[PBEsol] cubic silver tetracyanoborate (P-43m), at a pressure of 3 GPa (remark: doubtful): hole eff. mass (directional harmonic avg.) = 3.296 m_e
[PBEsol] rhombohedral lanthanum chromite, (10-10) biaxial strain, ε = -1.5% (remark: doubtful): hole eff. mass (directional harmonic avg.) = 4.685 m_e
[GAM] InGaZnO4 (R3m), +3% biaxial strain in the (11-20) plane: hole eff. mass (directional harmonic avg.) = 1.089 m_e, E(ε) − E(0) = 15.02 meV/atom, mean in-plane stress σ_∥ (positive = tensile) = 6.896 GPa
[PBEsol] monoclinic fergusonite lutetium niobate: hole eff. mass (directional harmonic avg.) = 1.737 m_e, Hill-averaged shear modulus G_H = 68.00 GPa, Young's modulus (Voigt–Reuss–Hill average) = 179.1 GPa, Poisson's ratio ν_H in the Hill approximation = 0.317, longitudinal sound velocity v_l (polycrystalline) = 5.683 km s⁻¹
[WC] Ba2ScNbO6 (Amm2), -3% biaxial strain in the (010) plane (remark: doubtful): hole eff. mass (directional harmonic avg.) = 0.812 m_e
[optPBE-vdW] andalusite (Al2SiO5), +5.4% shear, axes [100] and [001]: hole eff. mass (directional harmonic avg.) = 3.381 m_e
[LDA] tetragonal CuCsC2 (P4/mmm) (remark: doubtful): hole eff. mass (directional harmonic avg.) = 1.034 m_e
[r²SCAN] orthorhombic Al4GaAsSb4 (Imm2): hole eff. mass (directional harmonic avg.) = 0.184 m_e